Simulation summary

compound  symmetry  system  method  remark  result
gaseous ZrMeCl3  -  name: trichloro(methyl)zirconium  ωB97X-D3(BJ)  -  r(Zr-C) 2.172 Å; r(Zr-Cl) (center to ligand) 2.326 Å; smallest C–Zr–Cl bond angle 105 deg; largest angle subtended at Zr by C and Cl 106 deg; Cl–Zr–Cl valence angle 113 deg
rhombohedral YOF  -  substitutional Mg on the Y site (MgY)  hybrid DFT (HSE06)  this charge state isn't settled  closest magnesium–fluorine distance, charge state +3 1.98 Å; distance of the Mg atom from the lattice site, charge +3 0.66 Å
dissociative ionization of gaseous TaCl(NH2) by electron impact to give TaCl + NH2⁺ + 2 e⁻  -  -  CCSD(T)//ωB97X-D3(BJ)  not checked against measurements; a ground state's spin is unsure  thermochemical threshold at 0 K 15.69 eV
gas-phase oxidative addition Rh(C2H4)Cp + H2O → RhH(C2H4)Cp(OH)  -  -  PBE0-D3(BJ)//ωB97X-D3(BJ)  the same calculation in ωB97M-V missed its lab check on activation energies  activation enthalpy at 298 K relative to the separated reactants on the singlet surface 29.7 kJ mol⁻¹
gaseous 2-C4F8  -  name: (E)-octafluoro-2-butene  binary-encounter-Bethe (BEB) theory on Hartree-Fock orbitals with an ωB97M-V threshold  not checked against measurements  total electron-impact ionization cross section at 12 eV 0.0456 Å²; total electron-impact ionization cross section at 15 eV 0.274 Å²; total electron-impact ionization cross section at 20 eV 0.858 Å²; total electron-impact ionization cross section at 30 eV 4.16 Å²; total electron-impact ionization cross section at 50 eV 8.79 Å²; total electron-impact ionization cross section at 70 eV 11.0 Å²
amorphous SiO2 on β-Ga2O3(010)  -  mean line of the regular Si atoms inside the amorphous SiO2 in a stack  PBEsol ΔSCF on HSE06 geometries  one small model of the interface  core-level Si 2p binding energy (from the valence band maximum of β-Ga2O3, calibrated to one measured line) 100.59 eV
gas-phase ion-pair formation e⁻ + CuF(dmap) → Cu(dmap)⁺ + F⁻ + e⁻  -  dmap: 1-dimethylamino-2-propoxo  PBE0-D3(BJ)//ωB97X-D3(BJ)  not checked against measurements  thermochemical threshold at 0 K 8.16 eV
GaSb  #216  1/2[1-10](111) slip, in the shuffle set, under 3% tensile strain along the plane's normal, counting the work against that constant stress  DFT (r2SCAN)  not checked against measurements  γus (normal and lateral relaxation) 964 mJ/m²; fraction of the full slip at which the generalized stacking fault energy peaks, also relaxed laterally 0.5